Simulation summary

At the GGA-PBEsol level, the Rb2TeO2F4(110) surface [C2/m] (5.2 Å thick film) shows a γ_surf of 0.18 J m-2.